Task: estimate the r2SCAN+rVV10 with PBEsol's Born charges and ε∞ result for Ti-site co-substituted BaTiO₃ perovskite (1 Zn + 2 Ta, 8-f.u. cell) (lowest-energy configuration found, relaxed at zero stress, space group Cm, pseudocubic axes a ≤ b ≤ c, single domain, clamped, 0 K) (remark: this method missed its lab check; the cell is polar, so this may be a frozen ferroelectric's response).
Answer: isotropic average of the static dielectric tensor 62.4, a-axis static dielectric constant 72.5, b-axis static dielectric constant 57.3 and static permittivity parallel to the c axis 57.3

Task: estimate the DFT (PBEsol) result for a perovskite CaTiO₃/CaZrO₃ (111) superlattice (period of 3 + 1 cation planes, relaxed to zero stress, P21/c, pseudocubic frame with a ≤ b ≤ c, mechanically clamped single-domain response at 0 K) (remark: the same calculation in r2SCAN+rVV10 missed its lab check; r2SCAN+rVV10 overestimates undoped CaTiO3's permittivity).
Answer: isotropic average of the static dielectric tensor 167, out-of-plane static relative permittivity 135, a-axis static dielectric constant 153, b-axis static dielectric constant 173 and static permittivity parallel to the c axis 173

Task: estimate the DFT (PBEsol) result for perovskite SrZrO3 with 1 Zr vacancy and 2 O vacancies in 8 formula units (lowest arrangement found, stress-free, space group P1, pseudocubic axes a ≤ b ≤ c, single domain at 0 K and fixed strain) (remark: the same calculation in r2SCAN+rVV10 missed its lab check; the perovskite cell is partly reconstructed).
Answer: isotropic average of the static dielectric tensor 22.0, a-axis static dielectric constant 18.0, b-axis static dielectric constant 22.6 and static permittivity parallel to the c axis 25.3

Q: What does DFT-LDA give for zinc- and tantalum-doped TiO₂ anatase (4 Zn and 8 Ta in place of titanium in 12 formula units) (lowest-energy configuration found, relaxed to zero stress, space group P1̄, parent anatase axes with a ≤ b, single domain at 0 K and constant strain) (remark: the same calculation in r2SCAN+rVV10 missed its lab check)?
A: The isotropic average of the static dielectric tensor is 19.9, the a-axis static dielectric constant is 18.1, the b-axis static dielectric constant is 24.2 and the static permittivity parallel to the c axis is 17.3.